{"compound": "cubic Cu", "space_group": "No. 225", "system": "atomic N_ads on the (111) face, unreconstructed vicinal (332) surface, close-packed B-type steps (triangular microfacet), terrace width 11.7 Å, one N atom per 7.6 Å of step length", "method": "DFT (PBEsol)", "remark": "not checked against measurements", "binding energy to the step (from its best terrace site to its best step site, positive if it gathers at steps) [eV]": 0.27, "change in the step energy per length (on moving the N from the terrace to the step) [meV/Å]": -35, "log10 of the ratio of its best step site's occupancy to its best terrace site's (dilute Boltzmann estimate at 25 °C)": 4.5, "log10 of the ratio of its best step site's occupancy to its best terrace site's (dilute Boltzmann estimate at 200 °C)": 2.8, "log10 of the ratio of its best step site's occupancy to its best terrace site's (dilute Boltzmann estimate at 400 °C)": 2.0}
{"compound": "cubic Ni", "space_group": "No. 225", "system": "solute element Cd at the (111)-oriented free surface, unreconstructed vicinal (332) surface, close-packed B-type steps (triangular microfacet), terrace width 11.3 Å, one Cd atom per 7.3 Å of step length", "method": "DFT (PBEsol)", "remark": "not checked against measurements", "binding energy to the step (from its best terrace site to its best step site, positive if it gathers at steps) [eV]": 0.37, "change in the step energy per length (on moving the Cd from the terrace to the step) [meV/Å]": -50, "log10 of the ratio of its best step site's occupancy to its best terrace site's (dilute Boltzmann estimate at 25 °C)": 6.2, "log10 of the ratio of its best step site's occupancy to its best terrace site's (dilute Boltzmann estimate at 200 °C)": 3.9, "log10 of the ratio of its best step site's occupancy to its best terrace site's (dilute Boltzmann estimate at 400 °C)": 2.8}
{"compound": "Ru", "space_group": "P63/mmc", "system": "solute Au on the (0001) surface, unreconstructed, with the B step (close-packed, with a triangular microfacet), on the vicinal (01-19) surface with terraces 10.5 Å wide on average, between A and B steps in turn, one Au per 8.1 Å of step", "method": "RPBE on rescaled PBEsol geometries", "remark": "not checked against measurements; a single point with large forces left, so relaxing it would change the energy", "binding energy to the step (from its best terrace site to its best step site, positive if it gathers at steps) [eV]": 0.20, "change in the step energy per length (on moving the Au from the terrace to the step) [meV/Å]": -24, "log10 of the ratio of its best step site's occupancy to its best terrace site's (dilute Boltzmann estimate at 25 °C)": 3.4, "log10 of the ratio of its best step site's occupancy to its best terrace site's (dilute Boltzmann estimate at 200 °C)": 2.1, "log10 of the ratio of its best step site's occupancy to its best terrace site's (dilute Boltzmann estimate at 400 °C)": 1.5}
{"compound": "cubic Pt", "space_group": "No. 225", "system": "atomic H_ads on the (111) face, non-reconstructed (557) vicinal, terraces 13.6 Å across bounded by close-packed type-A steps (square-faceted risers), H line density 1 per 8.3 Å of step", "method": "DFT (PBEsol)", "remark": "not checked against measurements", "binding energy to the step (from its best terrace site to its best step site, positive if it gathers at steps) [eV]": 0.19, "change in the step energy per length (on moving the H from the terrace to the step) [meV/Å]": -23, "log10 of the ratio of its best step site's occupancy to its best terrace site's (dilute Boltzmann estimate at 25 °C)": 3.2, "log10 of the ratio of its best step site's occupancy to its best terrace site's (dilute Boltzmann estimate at 200 °C)": 2.0, "log10 of the ratio of its best step site's occupancy to its best terrace site's (dilute Boltzmann estimate at 400 °C)": 1.4}
{"compound": "cubic Mo", "space_group": "No. 229", "system": "atomic Cl_ads on the (110) face, on unreconstructed stepped (5 4 -1) with 11.5 Å terraces and step edges parallel to [1-11], one Cl every 8.1 Å along the step direction", "method": "DFT (PBEsol)", "remark": "not checked against measurements", "binding energy to the step (from its best terrace site to its best step site, positive if it gathers at steps) [eV]": 0.30, "change in the step energy per length (on moving the Cl from the terrace to the step) [meV/Å]": -37, "log10 of the ratio of its best step site's occupancy to its best terrace site's (dilute Boltzmann estimate at 25 °C)": 5.1, "log10 of the ratio of its best step site's occupancy to its best terrace site's (dilute Boltzmann estimate at 200 °C)": 3.2, "log10 of the ratio of its best step site's occupancy to its best terrace site's (dilute Boltzmann estimate at 400 °C)": 2.3}